Computed values

NiAl (Pm-3m), F at a vacancy of Ni near Ni on Al's site / DFT-PBEsol (remark: not checked against measurements) / formation energy relative to that of off-center F on Al's site -0.87 eV